Compound & Symmetry & Method & Result \\
\hline
Cd2MgS2Te & P3m1, No. 156 & MS1 & hole conductivity effective mass (directional harmonic mean) 0.295 m₀ \\
Li2Mg2TlGaO6 & C2, No. 5 & PBEsol & hole conductivity effective mass (directional harmonic mean) 1.040 m₀; G_VRH 76.54 GPa; isotropic Young's modulus in the Voigt–Reuss–Hill (VRH) scheme 191.8 GPa; Poisson's ratio (Voigt–Reuss–Hill average) 0.253; vL (polycrystal) 6.198 km s⁻¹ \\
BaSrSbCl & R3m, No. 160 & GLLB-SC & hole conductivity effective mass (directional harmonic mean) 0.741 m₀ \\
InAl5As3Sb3 & P3m1, No. 156 & r2SCAN & hole conductivity effective mass (directional harmonic mean) 0.233 m₀ \\
MgPb2I6 & C2/m, No. 12 & LDA & hole conductivity effective mass (directional harmonic mean) 0.710 m₀ \\
PbAs2S4 & R-3m, No. 166 & r²SCAN+rVV10 & hole conductivity effective mass (directional harmonic mean) 0.506 m₀ \\
ScGeTe3 & P-31m, No. 162 & SCAN+rVV10 & hole conductivity effective mass (directional harmonic mean) 0.263 m₀ \\
SrPbTeO6 & P312, No. 149 & r2SCAN & hole conductivity effective mass (directional harmonic mean) 4.581 m₀ \\
LiLuS2 & I41/amd & r2SCAN & hole conductivity effective mass (directional harmonic mean) 0.565 m₀ \\
Mg3Zn3S5Se & P3m1, No. 156 & r2SCAN & hole conductivity effective mass (directional harmonic mean) 0.468 m₀ \\
SrHfAs2O8 & P-3m1, No. 164 & r2SCAN & hole conductivity effective mass (directional harmonic mean) 2.290 m₀ \\
LuInSi2O7 & C2, No. 5 & TM & hole conductivity effective mass (directional harmonic mean) 2.867 m₀ \\